First-principles data

1. C$_8$H$_8$O$_2$Te$_2$ (No. 2): rVV10 average DOS within approximately ±0.4 eV of the Fermi level 0.099 states/eV per atom